Calculated properties

- La2CuGa (No. 59): DFT-r2SCAN La-5d N(EF) per eV per La atom 0.75, La-4f N(EF) per eV per La atom 0.090, Cu-3d N(EF) per eV per Cu atom 0.094, Ga-4s N(EF) per eV per Ga atom 0.044, Ga-4p N(EF) per eV per Ga atom 0.27
- Ba6AuP2 (No. 12): r2SCAN+rVV10 Ba-5d N(EF) per eV per Ba atom 0.41, Au-5d N(EF) per eV per Au atom 0.010, P-3p N(EF) per eV per P atom 0.11